DFT results

Pb2CdSnTe4 (P4mm)
functional: r2SCAN+SOC
average DOS within approximately ±0.2 eV of the Fermi level: 0.085 states/eV per atom